First-principles data

BaAuGe (space group P63/mmc), Zn substituting for Au, 1 in 8 / BLYP / electronic density of states near the Fermi level (within about 0.4 eV): 0.701 states/eV per atom
SrPd6Sb4 (space group P-6m2) / PBEsol / electronic density of states near the Fermi level (within about 0.4 eV): 0.455 states/eV per atom
Sr3MnN3 (space group P63/m) / r2SCAN / electronic density of states near the Fermi level (within about 0.4 eV): 0.353 states/eV per atom / spin polarization around the Fermi energy: 78.81 % / largest local magnetic moment (spin contribution): 1.381 μB
Pb₂SnHgTe₄ (space group P2/m) / r2SCAN / electronic density of states near the Fermi level (within about 0.4 eV): 0.270 states/eV per atom
Co₈Ga (space group I4/mmm), Zn substitutional on Co (next to 11 Co and 1 Ga), with 6.25% zinc / r2SCAN / electronic density of states near the Fermi level (within about 0.4 eV): 0.741 states/eV per atom / spin polarization around the Fermi energy: -62.22 % / total spin magnetic moment of the cell: 25.39 μB / largest local magnetic moment (spin contribution): 1.783 μB
4Hb-tantalum disulfide (space group P6₃/mmc) / BEEF-vdW / electronic density of states near the Fermi level (within about 0.4 eV): 0.536 states/eV per atom
Ga₈As₃Sb₅ (space group P1), Sn substitutional on Sb (site 5 of 5), on 1 of 10 sublattice sites / r²SCAN+SOC / electronic density of states near the Fermi level (within about 0.4 eV): 0.115 states/eV per atom
NbCrCo (space group Amm2) / HSE06 / electronic density of states near the Fermi level (within about 0.4 eV): 0.762 states/eV per atom
SrGa6 (space group P4/mmm), neutral Ga vacancy (5-fold site), 28-atom cell / HSEsol / electronic density of states near the Fermi level (within about 0.4 eV): 0.269 states/eV per atom
Ru₃Co₂Al₅ (space group P2/m) / WC / electronic density of states near the Fermi level (within about 0.4 eV): 0.702 states/eV per atom
TiNbAlC (space group P3̄m1), Hf substitutional on Ti, with 25% hafnium / LDA / electronic density of states near the Fermi level (within about 0.4 eV): 0.359 states/eV per atom
Cu₂GaAl₃ (space group P4̄m2) / optB88-vdW (remark: doubtful) / electronic density of states near the Fermi level (within about 0.4 eV): 0.316 states/eV per atom